First-principles data

Formula, System, Method, Remark, Segregation energy from substitutional solution in the RuAl bulk (negative when the solute is bound) [eV]
Cl on an Al site at the Σ7 (321)[-111] symmetric tilt grain boundary of CsCl-structured RuAl, "substituting on the most compressed Al site, one solute atom per 1.00 nm²", r²SCAN, not checked against measurements, -0.99